gallium nitride (GaN), Cd–Fe defect pair (Cd(Ga)–Fe(Ga)), charge -1, spin 5/2, about Cs symmetry, nucleus: Ga with 4 N at 1.90 to 1.96 Å, 3.2 Å from the atom with the most spin, mean of 2 alike by HSE06 (remark: the isotropic part lacks core polarization) → isotropic hyperfine parameter a(⁶⁹Ga) 8.94 MHz, b(⁶⁹Ga) (axial hf term, A∥ = a + 2b) 1.40 MHz